First-principles data

We ran r²SCAN+rVV10 on one HCl molecule on free-standing monolayer h-BN with a 13-atom hole of the three rings about one B, singly H-terminated at all 9 rim atoms (remark: r2SCAN+rVV10 missed its lab check on the few such cases measured) and found that its energy of the physisorbed state relative to the separated adsorbate and surface is -0.295 eV and its permeation barrier height E(TS) − E(physisorbed) is 0.108 eV.
We ran rev-vdW-DF2 on F adsorbed on Rh(110) (fluorine in the energetically favored site, area density 1.6 nm⁻²) (remark: this method missed its lab check on pure metals) and found that its E_ads (F, ref. HF − ½ H₂ gas), negative if exothermic is -0.26 eV.